* KRhSe₂ (space group No. 166): PBEsol mean electron effective mass 0.28 electron masses
* SrCuAsF (space group No. 129): HSE06 (remark: doubtful: it includes the strain energy of another functional's geometry) formation energy -1.84 eV per atom
* PdAuAg₂ (space group No. 164): r2SCAN density of states within about 0.2 eV of the Fermi level 0.284 states/eV per atom, mean Fermi velocity 8.170 10⁵ m/s
* Mn3FeHg2Al2 (space group Fmmm): MACE-MPA-0 (machine-learned potential) formation energy 0.10 eV per atom
* CuNi₂Sn (space group No. 123): PBEsol formation energy -0.16 eV per atom
* YGaH₄F₂ (space group No. 139): PBEsol (remark: doubtful) mean electron effective mass 0.89 electron masses
* Cd₂ZnHgTe₄ (space group No. 25): PBEsol hole mass (harmonic mean over directions) 0.084 m_e
* Bi₂Ge₃O₉ (space group No. 176), +1.5% biaxial strain in the (0001) plane: M06-SX theoretical band gap 4.94 eV
* scheelite lutetium niobate (space group No. 88): PBEsol theoretical smallest direct gap 3.791 eV
* GdY₃Cu₂O₈ (space group No. 38), +1% uniaxial strain along [010]: PBEsol lattice constant a 5.403 Å, lattice constant b 5.471 Å, lattice constant c 11.60 Å, density 6.577 g/cm³, mean distance to the nearest neighbour 2.100 Å, shortest distance from O to its first shell of neighbours 1.922 Å
* Lu₂AsTe (space group No. 194): optB86b-vdW density of states within about 0.4 eV of the Fermi level 0.388 states/eV per atom
* SrMg₂Hg₂ (space group No. 139), +1.6% biaxial strain in the (100) plane: HISS (remark: doubtful: the k-mesh, or the interpolation on it, may be too coarse) density of states within about 0.2 eV of the Fermi level 0.492 states/eV per atom, energy relative to the unstrained cell 3.407 meV/atom, mean in-plane stress, positive in tension 1.144 GPa
* Ca₂GeTe₄ (space group No. 11): PBEsol theoretical band gap 0.00 eV
* Ba₂Cu₂ZnO₂S₂ (space group No. 139), on the lattice of Sr2Cu2ZnO2S2: PBEsol theoretical smallest direct gap 1.425 eV
* Sc₂IrCo (space group No. 123): PBEsol (remark: doubtful) magnetocrystalline anisotropy (positive for an easy axis) -0.042 meV/atom, magnetocrystalline anisotropy per volume (positive for an easy axis) -0.434 MJ/m³
* BiNbO4 (space group Cmc21), -1% uniaxial strain along [010]: r2SCAN hole mass (harmonic mean over directions) 1.474 m_e, energy relative to the unstrained cell 0.671 meV/atom, uniaxial stress, positive in tension -1.197 GPa